First-principles data

Crystal	Space group	System	Theory	Result
ZnHg2S3	Cmc21	-	a photodiode's simulation (drift-diffusion, with HSE06's gap and AMSET on r2SCAN's bands)	photodetector bandwidth 11.88 GHz; product of 3 dB bandwidth and QE 11.88 GHz; photocurrent density at saturation 645.7 A/cm²; QE at 355 nm 100 %
SnOs	P213	temperature: 300	Boltzmann equation in PBEsol	average phonon thermal conductivity at 300 K from Boltzmann transport with the PBEsol functional 2.49 W/mK; PBEsol Boltzmann-transport lattice thermal conductivity κl along the lowest-κ direction at 300 K 2.49 W/mK; ratio of κph in the most conductive direction to that in the least conductive (300 K, Boltzmann equation, PBEsol) 1.00; PBEsol-BTE average phonon linewidth normalized by frequency at 300 K 1.96 %; coherence fraction κC/κL at 300 K (PBEsol, BTE) 5.29 %